Computed values

formula	system	functional	remark	average O–Au ICOHP of added O bonded to 3 Au [eV]	⟨ICOBI⟩(O–Au), added O, CN_Au = 3
initially clean Au(111) after adsorption of 13.7 O atoms per nm²	0.87 nm² surface cell	r²SCAN+rVV10	a rebuilt layer, which a real surface needn't reach; from a provisional projection	-2.76	0.39